First-principles data

CrTiSiN [R3m, rhombohedral] by HSE06 -> calculated band gap E$_g$ 0.00 eV
SrAgGe$_3$ [I4mm, tetragonal] by PBEsol -> volume 21.4 A^3/atom
YPd$_3$Ga$_4$ [P4/mmm, tetragonal], substitutional Si impurity at the Ga site (Si$_\text{Ga}$), 1 out of 16 by r2SCAN+D3(BJ) -> average DOS within approximately ±0.4 eV of the Fermi level 0.433 states/eV per atom
Pd$_3$Se$_8$ [R$\bar{3}$, rhombohedral] by r²SCAN -> a-axis length 8.880 Å, c 10.40 Å
AlB$_7$P$_6$As$_2$ [P3m1, trigonal], neutral B interstitial (B$_\text{i}$), relative to the pure elements, supercell of 48 atoms by PET-OMAD-S (machine-learned potential) -> formation enthalpy 0.97 eV
Zr3IrRhAuZn3 [P3], Al substituting for Zn, 1 in 9 by r2SCAN+SOC (remark: doubtful: it includes the strain energy of another functional's geometry) -> substitution energy -0.63 eV
(010) Ca$_3$Cu$_2$O$_5$ surface [Immm, orthorhombic], 3.8 Å slab by r2SCAN+D4 (remark: doubtful: the gap is so narrow that the bands may be crossed or inverted) -> calculated minimum direct band gap 0.321 eV
Mg$_2$FeRh$_4$Ge [P4/mmm, tetragonal] by GAM -> average DOS within approximately ±0.4 eV of the Fermi level 0.307 states/eV per atom, spin polarization around the Fermi energy -18.64 %, largest atomic spin magnetic moment 3.404 Bohr magnetons
(0001) Pt$_6$Ga$_8$Ge surface [R$\bar{3}$, rhombohedral], 10.5 Å slab by HSE06 (remark: doubtful: it includes the strain energy of another functional's geometry) -> E$_{surf}$ 1.20 J m-2
InGa$_3$PSb$_3$ [Amm2, orthorhombic], substitutional Se impurity at the Sb site (Se$_\text{Sb}$) (next to 3 Ga and 1 In), 1 out of 12 by r²SCAN -> a-axis length 4.312 Å, lattice constant b 8.534 Å, c 12.16 Å, ⟨d$_{NN}$⟩ (dopant site, 4-fold coordination) 2.645 Å, change in cell volume per atom -0.076 %
MgCd$_3$Te$_4$ [Pmm2, orthorhombic], substitutional Ga impurity at the Cd site (Ga$_\text{Cd}$) (site 1 of 2), 1 out of 12 by SOGGA11 (remark: doubtful: it includes the strain energy of another functional's geometry) -> substitution energy 1.31 eV
Pt5Ni4, (001) film, about 8 Å thick ({210} on the underlying cubic axes) by MVS -> average DOS within approximately ±0.2 eV of the Fermi level 1.374 states/eV per atom, spin polarization around the Fermi energy -68.89 %, largest atomic spin magnetic moment 0.961 Bohr magnetons
Hf4CN2 [I-4m2], B substituting for N (site 1 of 2), 1 in 10 by r²SCAN -> substitution energy 2.68 eV
SrPt$_2$InSb [P2$_1$/m, monoclinic] by PET-OMat-S (machine-learned potential) -> heat of formation -0.76 eV atom⁻¹
Cr$_2$Hf$_2$C$_3$ [R3m, rhombohedral], neutral Hf vacancy (V$_\text{Hf}$) (3-fold site), relative to the pure elements, supercell of 28 atoms by r²SCAN (remark: doubtful: it includes the strain energy of another functional's geometry) -> formation enthalpy 4.59 eV
(010) BaSI surface [C2/m, monoclinic], 6.4 Å slab by HSEsol+SOC -> calculated band gap E$_g$ 3.19 eV
Ti6ZnTe2 [P-62m], (10-10) surface, 12.2 Å film by r2SCAN+rVV10+SOC (remark: doubtful: it includes the strain energy of another functional's geometry) -> E$_{surf}$ 1.60 J m-2
RhSn$_2$ [I4/mcm, tetragonal], substitutional In impurity at the Sn site (In$_\text{Sn}$), 1 out of 16 by HSE06 -> average DOS within approximately ±0.4 eV of the Fermi level 0.289 states/eV per atom
(010) Cu$_2$AsSe$_2$S surface [Cmc2$_1$, orthorhombic], 7.3 Å slab by PBEsol -> E$_{surf}$ 0.15 J m-2
(010) SrW$_2$O$_6$ surface [C2/m, monoclinic], 13.2 Å slab by r2SCAN+rVV10 -> ionisation energy 6.25 eV
Sr$_2$AgPdNi$_7$Au [P$\bar{6}$m2, hexagonal] by PBEsol -> heat of formation -0.05 eV atom⁻¹
TaPt [Pmma, orthorhombic] by r²SCAN -> a-axis length 4.648 Å, lattice constant b 2.783 Å, c 5.005 Å, crystallographic density D$_x$ 19.29 g/cm³, mean NN distance 2.783 Å, minimum interatomic distance 2.783 Å
VNb$_2$TaC$_4$ [P4/mmm, tetragonal] by vdW-DF-cx (remark: doubtful: the cells may differ in a second way, such as a distortion that only some of them made, so their differences needn't come from the stated change) -> average DOS within approximately ±0.4 eV of the Fermi level 0.462 states/eV per atom
(100) GeSiC$_2$ surface [Ama2, orthorhombic], 7.9 Å slab by PBEsol -> E$_{vac}$ − E$_{CBM}$ 4.57 eV
Cd$_2$GeAs$_4$ [Pnma, orthorhombic], substitutional Sb impurity at the Ge site (Sb$_\text{Ge}$), 1 out of 4 by r²SCAN -> a-axis length 7.328 Å, lattice constant b 7.575 Å, c 12.76 Å, ⟨d$_{NN}$⟩ (dopant site, 4-fold coordination) 2.679 Å, change in cell volume per atom 2.003 %
3R-tantalum diselenide [R3m, rhombohedral], substitutional Bi impurity at the Ta site (Bi$_\text{Ta}$), 11.1% Bi substitution by r2SCAN+D3(BJ) -> average DOS within approximately ±0.4 eV of the Fermi level 0.478 states/eV per atom
Sn$_2$GeS$_3$, atomically thin sheet by WC -> E$_{vac}$ − E$_{CBM}$ 3.24 eV
CdZn$_2$SeTe$_2$ [I$\bar{4}$m2, tetragonal], neutral Se vacancy (V$_\text{Se}$), relative to the pure elements, supercell of 30 atoms by WC (remark: doubtful: it includes the strain energy of another functional's geometry) -> formation enthalpy 3.40 eV
Lu2HfIn5 [Cmmm] by r²SCAN -> avg. distance from Hf to its 12 NNs 3.198 Å
(0001) Nb$_3$Se$_4$ surface [P6$_3$/m, hexagonal], 8.6 Å slab by HSE06 (remark: doubtful) -> work function 4.29 eV
CaThBr6 [Pmma], sheet, 1 layer by r2SCAN+D3(BJ) (remark: doubtful: a label or description may not fit the structure that was computed) -> mean NN distance 2.970 Å, thickness between the outermost atoms 10.12 Å
(101) Cd$_2$GeSe$_4$ surface [I$\bar{4}$2m, tetragonal], 21.0 Å slab by HSE06 -> E$_{surf}$ 0.22 J m-2